At the ωB97X-D3(BJ) level, gaseous SiF3(OPh)⁻ (doublet, anion of: trifluoro(phenoxy)silane) (remark: the ion is at best metastable) shows a max. bond angle F-Si-O of 167 degrees.